DFT-HSE06 run on LuB3O6 (space group P6_3/mmc, hexagonal) (remark: without LO-TO splitting) finished: highest optical phonon frequency at Γ = 1541 cm⁻¹